DFT results

When a (10-10) thin film of Sc<sub>2</sub>InN (approximately 14 Å thick, indexed in the ordered unit cell, with Tl on the outermost In sites) is calculated with DFT (LDA), the electron work function is 3.3 eV.